SnSi₂C₃ [No. 8] by PBE => volume 12.3 Å³ per atom
AgCu4As3S4 [Pm] by PET-OMAD-S (machine-learned potential) (remark: without LO-TO splitting) => highest optical phonon frequency at Γ 363 cm^-1
ZnSnO₃ [No. 12] by PBE => average electron effective mass 0.17 m_e
Ga2S3 [R-3c] by PBE0@PBE => calculated minimum direct band gap 2.403 eV; vs measured: Ga2S3 (Cc): band gap = 3.4 eV
InPbSi [No. 194] by PBEsol => lowest zone-center optical phonon frequency (negative if imaginary) 14.91 cm^-1
ordered Sn₀.₀₆₂₅Ge₀.₀₆₂₅Si₀.₈₇₅ [No. 111] by PBEsol (remark: doubtful: the gap is so narrow that the bands may be inverted) => average electron effective mass 0.26 m_e
Cd₄V₂O₇ [No. 64] by PBE+U => magnetic moment per atom 0.00 Bohr magnetons per atom
SiO₂ [No. 180] by PBEsol => average electron effective mass 0.53 m_e; vs measured: SiO2 (amorphous): electron mass = 0.5 m_e (film, tunnelling effective mass, thermally grown thin oxide, Fowler-Nordheim tunnelling)
Ta₂NbN₃ [No. 174], ε_biax = -1.5% in the (101̄0) plane by SevenNet-l3i5 (machine-learned potential) => volume 11.5 Å³ per atom
ordered Si₀.₅Ge₀.₅ [No. 187], ε_biax = +0.8% in the (0001) plane by MACE-MPA-0 (machine-learned potential) => volume 22.1 Å³ per atom
InScN2 [P3m1], -1% uniaxial strain along [1-100] by rev-vdW-DF2 => average electron effective mass 0.20 m_e
Eu₂TmTaO₆ [No. 225] by PBE+U => unit-cell edge length a 8.347 Å